First-principles data

[r²SCAN ΔSCF on r²SCAN+rVV10 geometries] α-Al2O3 (0001) (hydroxylated, bridging OH: 15.3 nm⁻²), surface O atom (bonded to Al, and to Mo of the adsorbate; 0.6 Å above the adsorbate-free surface's top heavy atom) beside the adsorbed product of the step O-H* + MoF6 → O-MoF5* + HF, at a coverage of 0.73/nm² (remark: its lab check passed, but had no case like this; the product may have lower forms): initial-state part of the O 1s shift (relative to the substrate's own line) = 2.68 eV
[r²SCAN ΔSCF on r²SCAN+rVV10 geometries] Mo(110) slab with a p(2×1) array of O adatoms in threefold-coordinated hollows (½ monolayer), O atom (in C6H15O3Si; bonded to C and Si; one of 2 alike) of reacted Si(OEt)4 (split into C6H15O3Si (on Mo and O) and C2H5O (on Mo)), at a coverage of 0.89/nm² (remark: not checked against measurements; other products may be lower): initial-state part of the O 1s shift (relative to O bonded to C and Si in gaseous Si(OEt)4, after adding the adsorbate-free surface's work function) = 1.57 eV